{"formula": "Fe4PtNi intermetallic", "case": "(110)-oriented slab, thickness: approx. 8 Å, indexing: ordered cell, substitution: Cu for outermost Fe", "xc": "HSEsol", "theoretical band-gap energy [eV]": 0.00}